First-principles data

Task: estimate the a collision-limit estimate on CCSD(T)//PBE0-D3(BJ) result for the gas-phase reaction TiF2Cl2 → TiF2Cl + Cl (remark: not checked against measurements).
Answer: maximum possible log10 k∞ at 200 °C, k∞ in s⁻¹ -24.6, maximum possible log10 k∞ at 300 °C, k∞ in s⁻¹ -17.3 and maximum possible log10 k∞ at 400 °C, k∞ in s⁻¹ -12.2

Q: What does harmonic transition-state theory on optB88-vdW//rev-vdW-DF2 give for Co(CH2CHCH2)(CO)3(a) → Co(CO)3(a) + CH2CHCH2(a), CoAl(110), Al/Co termination (remark: the same calculation in rev-vdW-DF2 missed its lab check on barriers; the program warned about an electronic state)?
A: The base-10 logarithm of the forward reaction rate constant in s⁻¹ at 200 °C is 9.1, the base-10 logarithm of the forward reaction rate constant in s⁻¹ at 300 °C is 9.9, the base-10 logarithm of the forward reaction rate constant in s⁻¹ at 400 °C is 10.5, the 300 °C reverse rate constant per site at unit coverages, log10(k/s⁻¹) is -15.9 and the base-10 logarithm of the reactive sticking coefficient at 300 °C is -3.1.

Task: estimate the ωB97M-V//ωB97X-D3(BJ) result for the gas-phase dissociative electron attachment e⁻ + S(OMe)2 → S(OMe) + OCH3⁻ (remark: not checked against measurements).
Answer: thermochemical onset at 0 K 1.25 eV

Q: What does PBE0-D3(BJ) give for the gas-phase reaction Ti(MeCp)(NMe2)3 → Ti(MeCp)H(NMe2)2 + MeN=CH2 (remark: not checked against measurements)?
A: The enthalpy of activation, ΔH‡, at T = 298 K for one step is 211.0 kJ mol⁻¹ and the ΔS‡ (298 K, 1 bar), one step is -25 J/(mol K).

Q: What does r2SCAN+rVV10 give for In2 cluster on H-terminated Si(111) (one H per top Si atom) (lowest form found, unreacted with the surface) (remark: this method missed its lab check; rests on an intact structure that is metastable against reacting with the surface)?
A: The energy gain per atom on clustering of isolated adatoms (positive if clustering is favourable) is 0.27 eV, the binding energy of one atom to the rest of the adsorbed cluster, relative to an isolated adatom (positive if bound) is 0.55 eV and the cohesive energy per atom of the adsorbed cluster, including its bonding to the surface, vs. free atoms (positive = bound) is 1.03 eV.

Task: estimate the r2SCAN + T-matrix and Boltzmann transport result for an Y atom occupying a Si lattice site in 3C-SiC (F-43m, #216) (charge -1, no free-carrier scattering) (remark: this method missed its lab check on dopants that give free carriers; the defect's scattering is probably a little low; may not be converged in the phonon mesh).
Answer: 300 K lattice thermal conductivity at a defect density of 1E17 cm-3 500 W/(m K), lattice thermal conductivity κL (300 K, 1e18 defects/cm³) 469 W/(m K), κL at 300 K with 1 × 10¹⁹ defects/cm³ 372 W/(m K) and κL at 300 K with 1 × 10²⁰ defects/cm³ 202 W/(m K)

Q: What does PBE0-D3(BJ)//ωB97X-D3(BJ) give for the exchange reaction ScBr3(g) + BH3(g) → ScHBr2(g) + BH2Br(g) (remark: not checked against measurements)?
A: The reaction enthalpy ΔHr (298 K) is 130.8 kJ mol⁻¹.

Task: estimate the DFT (r2SCAN) result for an O atom (bonded to 4 In; 3.97 Å from the defect) (the lower in shift of 2 such) at an O vacancy (charge +2; the missing O was bonded to 4 In; nearest metals In at 2.1 Å, In at 2.2 Å, In at 2.3 Å, In at 2.3 Å and In at 3.4 Å) in amorphous In-Zn-O with In:Zn = 5:1 (remark: not checked against measurements; a learned potential made the glass; includes a lasting rearrangement of the glass; without the cell's charged background, about 0.2 eV higher per unit of positive charge; with the core hole its sign may differ).
Answer: initial-state O 1s core-level binding energy shift relative to the O average in the defect-free film 0.39 eV and O 1s binding energy shift in the initial-state approximation, relative to the same atom without the defect -0.05 eV

Q: What does RPBE//rev-vdW-DF2 give for the dissociation of SiH2N(C(CH3)(NCH(CH3)2))(CH(CH3)2)* into iPr-amd* and SiH2* on Si-terminated CoSi2(111) (iPr-amd: N,N'-diisopropylacetamidinate)?
A: The activation barrier relative to the adsorbed reactant is 1.06 eV.

Q: What does LC-ωPBE-D3(BJ)/SMD//B3LYP-D4 with no outer waters give for the aqueous conversion of [Ce(SO4)2(OH)(H2O)5]²⁻ (dodecahedral, doublet, ligand bound by 2 sulfuryl O) to [Ce(SO4)2(OH)(H2O)4]²⁻ (dodecahedral, doublet, ligand bound by 3 sulfuryl O) (balanced by liquid water; ligand, in any protonation state: sulfate) (remark: not checked against measurements)?
A: The standard free energy change ΔG° at 25 °C is -18.8 kJ mol⁻¹.

Q: What does r2SCAN-D4//ωB97X-D3(BJ) give for the gas-phase DEA reaction SiH4 + e⁻ → SiH3 + H⁻ (remark: not checked against measurements)?
A: The thermochemical onset at 0 K is 3.03 eV.

Q: What does a collision-limit estimate on r2SCAN-D4//PBE0-D3(BJ) with Lindemann falloff give for the gas-phase reaction WH2Cp2 → WHCp2 + H (remark: not checked against measurements)?
A: The upper-limit log10 k (k in s⁻¹) at 300 °C with 100 Pa of N2 as bath gas is -10.6.